Simulation summary

- Pb8O3(B2O5)(BO3)2 in Aea2: DFT-r2SCAN conduction-band density-of-states effective mass 0.96 m_0, effective DOS N_c (T = 300 K) 2.4e+19 cm^-3, energy separation to the next conduction band 0.21 eV, hole effective mass 3.9 m_0, density-of-states mass m_d* for holes 3.7 m_0, VB effective density of states at 300 K 1.8e+20 cm^-3
- BaErAgSe3 in Cmcm: r2SCAN+rVV10 conduction-band density-of-states effective mass 0.70 m_0, effective DOS N_c (T = 300 K) 1.5e+19 cm^-3, energy separation to the next conduction band 0.35 eV, hole effective mass 0.62 m_0, density-of-states mass m_d* for holes 0.68 m_0, VB effective density of states at 300 K 1.4e+19 cm^-3
- GeBr2F10 in P2_1/c: r2SCAN+rVV10 conduction-band density-of-states effective mass 2.3 m_0, effective DOS N_c (T = 300 K) 8.9e+19 cm^-3, energy separation to the next conduction band 0.02 eV, hole effective mass 18 m_0, density-of-states mass m_d* for holes 13 m_0, VB effective density of states at 300 K 1.2e+21 cm^-3
- iron orthotitanate in C2/c: r2SCAN+U conduction-band density-of-states effective mass 1.5 m_0, effective DOS N_c (T = 300 K) 4.7e+19 cm^-3, energy offset of the next same-spin conduction band 0.01 eV, energy separation to the opposite-spin conduction band minimum 0.11 eV, hole effective mass 7.4 m_0, density-of-states mass m_d* for holes 7.7 m_0